compound, symmetry, system, theory, result
alpha-LiBO2, -, -1.5% biaxial strain in the (001) plane, PET-MAD-S 1.6 (machine-learned potential), strain-induced change in total energy 2.088 meV atom⁻¹; mean in-plane stress σ∥ (positive = tensile) -2.199 GPa
monoclinic Ru2CoNiSi8, Cm, "+2% uniaxial strain along [010], other dimensions held", PET-OMat-S (machine-learned potential), strain-induced change in total energy 4.052 meV atom⁻¹; stress along the uniaxial loading direction (positive for tension) 4.627 GPa
C, -, "2D sheet, -1% biaxial strain in its plane", AIREBO (force field), strain-induced change in total energy 7.170 meV atom⁻¹; average in-plane stress (tensile positive) -4.663 N/m
rhombohedral Mg2Cd4ZnSe7, R3m, +3% uniaxial strain along [0001], PET-OMAD-S (machine-learned potential), strain-induced change in total energy 4.553 meV atom⁻¹; stress along the uniaxial loading direction (positive for tension) 1.885 GPa
MoO2, -, "sheet, +2% biaxial strain in its plane", r²SCAN, strain-induced change in total energy 18.03 meV atom⁻¹; average in-plane stress (tensile positive) 6.254 N/m
orthorhombic MgGeN2, -, -0.75% uniaxial strain along [001], PBEsol, strain-induced change in total energy 0.510 meV atom⁻¹; stress along the uniaxial loading direction (positive for tension) -1.715 GPa
In3GaTe2Se2, P3m1, +0.5% biaxial strain in the (0001) plane, PBE+D3(BJ), strain-induced change in total energy 0.207 meV atom⁻¹; mean in-plane stress σ∥ (positive = tensile) 0.342 GPa
monoclinic GeSiN2O, P2_1, +2% uniaxial strain along [010], PBEsol, strain-induced change in total energy 3.864 meV atom⁻¹; stress along the uniaxial loading direction (positive for tension) 5.122 GPa